Within MACE-MPA-0 (machine-learned potential), trigonal Hf$_{3}$Ta$_{2}$WN$_{6}$ (P3m1) is found to have a mean atomic volume of 11.0 A^3/atom.
TiSn3S7Se (R3m) (-1% uniaxial strain along [0001]) was studied in PET-MAD-S 1.6 (machine-learned potential), where its mean atomic volume equals 23.2 A^3/atom.
Within rVV10, monoclinic C$_{2}$I$_{4}$O$_{2}$Pt$_{2}$ (C2/c) (-0.75% (001) biaxial strain) is found to have a mean atomic volume of 28.1 A^3/atom.
Within DFT-HSE06, orthorhombic In$_{6}$TaVO$_{8}$ (Pmm2) (-1.6% (001) biaxial strain) is found to have a mean atomic volume of 19.7 A^3/atom.
Within r2SCAN+D3(BJ), monoclinic C$_{3}$H$_{9}$ClPb (P2$_{1}$/m) is found to have a mean atomic volume of 11.7 A^3/atom.
tetragonal ScTa$_{4}$Fe$_{5}$ (P4/mmm) was studied in DFT-PBEsol, where its mean atomic volume equals 14.0 A^3/atom.
orthorhombic CrCu$_{3}$ (Pmmn) was studied in PET-OMat-S (machine-learned potential) (remark: not the ground state), where its mean atomic volume equals 12.6 A^3/atom.
Within PET-OMat-S (machine-learned potential), monoclinic La$_{3}$YAu$_{4}$Sn$_{4}$ (C2/m) is found to have a mean atomic volume of 26.1 A^3/atom.
Within DFT-HSE06, orthorhombic V$_{5}$In (Cmmm) is found to have a mean atomic volume of 14.3 A^3/atom.
orthorhombic Al$_{3}$PAs$_{2}$ (Immm) was studied in MACE-MPA-0 (machine-learned potential), where its mean atomic volume equals 17.6 A^3/atom.
Within DFT-PBEsol, rhombohedral ordered Cd$_{0.75}$Hg$_{0.25}$Te (R3m) is found to have a mean atomic volume of 34.4 A^3/atom.
Within DFT-HSE06, BaSr2Co3O6 (C2) is found to have a mean atomic volume of 15.8 A^3/atom.